Computed values

HSE06//r²SCAN+rVV10 gives α-cristobalite SiO₂(101) carrying 4.9 Q3 silanols per nm², with 1.2 OH per nm² exchanged for Cl (1.63 nm² cell) an Ev of the slab relative to E_vac of -9.04 eV and a LUMO energy of the slab with respect to the vacuum level of -1.42 eV. r²SCAN+rVV10 gives the etch step (*Si)SnF3 + *Si-F → *Si + *Si + SnF4(g) (SnF4 leaving, with a neighbour's F; once the site has reacted with 2 F2; Sn in place of the reacting Si atom) on fluorine-passivated Si(100)-2×1 surface with one fluorine atom on each dimer atom (1.18 nm² cell) (remark: its k-points omit Γ, so the gap may be too wide) an E_HOMO − E_vac of the slab before reaction of -7.17 eV and a slab conduction band minimum (CBM) including surface states, relative to vacuum, before reaction of -5.54 eV. r²SCAN+rVV10 predicts that a-HfO₂, surface OH number density = 6.7 per nm² (1.20 nm² cell) (remark: one patch of a glass that a learned potential made) has an Ev of the slab relative to E_vac of -5.67 eV and a LUMO energy of the slab with respect to the vacuum level of -1.39 eV. r²SCAN+rVV10 gives the etch step (*N)2(*NH)SiH + HF(g) + H2O(g) → (*N)2SiHF···*NH2 + H2O(g) (HF adding across the Si-N back bond (to *NH), with H2O as the proton's relay) on β-phase Si₃N₄ (0001) surface functionalized with NH₂ at 6.0 groups/nm² and NH at 6.0 groups/nm² (1.50 nm² cell) a highest occupied energy level of the slab relative to vacuum after the reaction step and removal of any gaseous product of -4.47 eV, a slab LUMO energy vs. vacuum after reaction, with any gas-phase product removed of -0.68 eV and a Δμ⊥ per cell (outward positive, post-step minus pre-step surface, any gas product gone) of -0.13 e Å.